First-principles data

hydrogen loss from adsorbed SiH3N(CH3)2 (SiH3N(CH3)2* → SiH2N(CH3)2* + H*) on the Si-terminated C54-TiSi2(111) slab carrying 1.7 preadsorbed C6H6/nm², 1.82 nm² cell | optB88-vdW//rev-vdW-DF2 (remark: the same calculation in rev-vdW-DF2 missed its lab check on clean surfaces' barriers; any barrier to entering the layer is left out) | transition-state energy referenced to the vapor-phase reactant: -0.99 eV
GaN(0001), with three F for every four top Ga atoms, ligand transfer F* + Hacac → acac* + HF, which hands acac to a top Ga atom (originally bonded to 3 N and 3 F), 1.40 nm² cell | r²SCAN+rVV10 (remark: other bonds change too; the polar slab has an unscreened field) | new O–Ga bond length in the product: 1.91 Å
rhombohedral Bi2Se3, Pd_{Bi} | r²SCAN+rVV10 | shortest Pd–Se bond length, q = +1: 2.55 Å | distance of the Pd atom from the lattice site, charge +1: 0.34 Å | shortest Pd–Se bond length, q = 0: 2.54 Å | distance of the Pd atom from the lattice site, charge 0: 0.30 Å
3C-CSi, Cu_{Si}, 3C polytype, charge -1, spin 1, about C3v symmetry, nucleus: Cu with 4 C at 1.99 to 2.02 Å, part of the defect and with the most spin | DD-PBE0 on HSE06 geometries (remark: transition-metal guests' couplings missed their lab check; much of the isotropic part may be the PAW potential's error; the orbital term is left out, and may be large) | Fermi contact contribution to the ⁶³Cu hyperfine coupling: -124 MHz
Cl migration (inward) at tetragonal MoSi2(112) (Si termination), 1.2 Cl atoms/nm², from its most stable site on the surface to that up to 2.15 Å deep | rev-vdW-DF2 (remark: not checked against measurements; a lower route may have been missed; rough, as the saddle is mainly a motion of other atoms; the saddle leads to a state with a displaced host atom) | zero-point vibrational energy (ZPVE) correction to the barrier height: 0.01 eV
rutile O2Sn (#136), Cr_{Sn}, charge +1, spin 1/2, about D2h symmetry, nucleus: Sn with 6 O at 2.05 to 2.14 Å, 3.72 Å from the atom with the most spin, mean of 4 alike | HSE06 (remark: the ground state is unsure) | net unpaired spin inside the atomic Voronoi polyhedron: 0.002 electrons | PAW-sphere s spin population of the atom: 0.001 electrons | local p-channel spin population (PAW-sphere projection): 0.002 electrons | d-orbital spin population in the atom's PAW sphere: 0.001 electrons
Si–Si bond rupture in aqueous medium with OH⁻ as the etching species (silicon represented by the cluster SiH2(SiH3)–SiH3), 2 further explicit waters, etchant at 1 mol/L, associative path | ωB97M-V/SMD//B3LYP-D4 (remark: this method missed its lab check) | overall free-energy barrier ΔG‡ (25 °C, largest climb from the reactants or any earlier minimum): 38.4 kJ mol⁻¹ | log10 k (Eyring, per bond, k in s⁻¹, 25 °C, 1 M etchant): 6.1 | log10 of the bimolecular Eyring rate constant per bond (L mol⁻¹ s⁻¹, 25 °C, dilute limit): 6.1
Ti(0001) (clean surface), O atom (in OH; bonded to H, and to 3 Ti of the surface) of reacted acetic acid (split into C2H3O (on Ti) and OH (on Ti)), coverage 0.84 per nm² | r²SCAN on r²SCAN+rVV10 geometries (remark: other products may be lower) | Q_Bader of O (ground state): -1.42 e | Bader charge on core-ionised O, counting the hole's positive charge: -0.98 e | Bader electrons gained by the adsorbate upon core-hole creation (overestimates the charge transfer): 0.44
HfSiO4 (I41/amd), F on O's site next to F on O's site, charge +1, spin 1/2, about C2 symmetry, nucleus: Si with 2 O at 1.63 Å and 2 F at 1.79 Å, with the most spin | DD-PBE0 on HSE06 geometries (remark: this charge is never the stable one) | net unpaired spin inside the atomic Voronoi polyhedron: 0.564 electrons
Mn at the Σ11 (332)[1-10] symmetric tilt grain boundary in bcc Mo, substituting on the most open Mo site, one solute atom per 0.93 nm² | r²SCAN (remark: this method missed its lab check) | dopant or impurity segregation energy, bulk Mo substitutional site as zero (negative if trapped): -0.05 eV
rutile (O2Ti), Co_{Ti}, net spin 4 μB at charge -1 and 3 μB at charge -2 | r²SCAN (remark: the spin is unsure; a lower electronic state was found; depends on the cell's size; such values missed their lab check) | E_rel (q = -1, from the q = -2 geometry): 0.60 eV | S (q = -1, from the q = -2 geometry): 9.2 | accepting-mode phonon energy ħΩ for charge state -1, along the -1/-2 configuration coordinate: 53 meV | E_rel (q = -2, from the q = -1 geometry): 0.58 eV | S (q = -2, from the q = -1 geometry): 8.9 | accepting-mode phonon energy ħΩ for charge state -2, along the -1/-2 configuration coordinate: 53 meV
gas-phase reaction Ti(OMe)3(OtBu) → Ti(OMe)3 + OtBu | a collision-limit estimate on CCSD(T)//PBE0-D3(BJ) (remark: not checked against measurements) | upper-limit estimate of log10(k_∞ / s⁻¹) at T = 200 °C: -25.6 | upper-limit estimate of log10(k_∞ / s⁻¹) at T = 300 °C: -17.6 | upper-limit estimate of log10(k_∞ / s⁻¹) at T = 400 °C: -12.0